DFT results

## W6AlSiC4 [P-6m2, hexagonal]
PBEsol results
formation energy per atom: 0.10 eV per atom

## cubic perovskite AgMgF3 [Pm-3m]
PBEsol results
formation energy per atom: -2.43 eV per atom

## Sn3C2Si [Cm, monoclinic]
PET-OMat-S (machine-learned potential) results
formation energy per atom: 0.58 eV per atom

## Ge2Ga2Te5 [Cm, monoclinic]
vdW-DF results
formation energy per atom: -0.14 eV per atom

## tungsten zirconium tantalum silicide (WZr2TaSi4) [Pmmm, orthorhombic]
r2SCAN results
remark: doubtful: it includes the strain energy of another functional's geometry
formation energy per atom: -0.22 eV per atom

## YSc2InN4 [I4/mmm]
PET-MAD-S 1.6 (machine-learned potential) results
formation energy per atom: -1.54 eV per atom

## cesium platinum gold oxide (Cs2PtAuO6) [Fm-3m, cubic]
PW91 results
formation energy per atom: -0.49 eV per atom

## tungsten molybdenum sulfide (WMoS4) [P-6m2, hexagonal]
LDA results
formation energy per atom: -1.12 eV per atom

## calcium nickel hydride (Ca2NiH4) [Cmmm, orthorhombic]
PBEsol results
formation energy per atom: -0.46 eV per atom

## intermetallic W2Co [Fmmm, orthorhombic]
PBEsol results
formation energy per atom: 0.08 eV per atom

## VMnP [P4/nmm]
AM05 results
remark: doubtful: it includes the strain energy of another functional's geometry
formation energy per atom: -0.77 eV per atom

## intermetallic LaLi6Sc [R-3m, rhombohedral]
LAK results
remark: doubtful: it includes the strain energy of another functional's geometry
formation energy per atom: 0.21 eV per atom

## lithium ruthenium phosphide (LiRu6P4) [P-6m2, hexagonal]
LDA results
formation energy per atom: -0.57 eV per atom

## MgZnP2C2 [Pmm2]
PET-OMAD-S (machine-learned potential) results
formation energy per atom: 0.23 eV per atom

## strontium scandium niobium oxide (Sr4ScNbO8) [C2/m, monoclinic]
SevenNet-l3i5 (machine-learned potential) results
formation energy per atom: -2.96 eV per atom

## lead aluminum titanium oxide (PbAl2TiO6) [I-42m, tetragonal]
LDA results
formation energy per atom: -2.68 eV per atom